Computed values

## Ga vacancy near the interface of Al2O3 on GaN(0001), 4.2 Å into the GaN from interface 2, the N face, (000-1), of GaN against Al2O3, at a site bonded to 4 N
DFT-HSE06 results
remark: one site in one model; a metastable level; a broken-symmetry spin state; this method missed its lab check
defect transition level (+1/0) above E_V of GaN: 0.72 eV
(+1/0) charge transition level below the CBM of GaN: 2.49 eV
(+1/0) charge transition level above the a-Al2O3 VBM: 2.20 eV
(+1/0) charge transition level below the CBM of amorphous Al2O3: 3.24 eV

## interstitial H near the interface of SiO2 on the polar faces of GaN, 2.2 Å into the GaN from interface 2, the N face, (000-1), of GaN against SiO2, bonded to 1 N at charge +1, bonded to 3 Ga at charge -1
DFT-HSE06 results
remark: one site in one model; this method missed its lab check
defect transition level (+1/-1) above E_V of GaN: 3.06 eV
(+1/-1) charge transition level below the CBM of GaN: 0.16 eV
(+1/-1) charge transition level above the a-SiO2 VBM: 4.12 eV
(+1/-1) charge transition level below the CBM of amorphous SiO2: 3.35 eV